At the GGA-PBEsol level, Si3CSe8 (C2) shows a hole mass (harmonic mean over directions) of 1.027 m_e, a shear modulus (Hill average) of 6.81 GPa, a Young's modulus (Hill average) of 18.05 GPa, a Poisson's ratio (Hill average) of 0.326 and a longitudinal speed of sound in a polycrystal of 2.742 km/s.
According to PET-MAD-S 1.6+D3(BJ) (machine-learned potential), K2AgF3 (P-3m1) has a lowest optical phonon at the zone centre (negative if imaginary) of 77.35 cm⁻¹.
According to PET-OMat-S+D3(BJ) (machine-learned potential), LiCaH3 (Pm-3m) (remark: without LO-TO splitting) has a top optical phonon of 1315 cm⁻¹.
According to HSE12s, hexagonal Tb2O3 has a net moment of 2.4 μB per atom.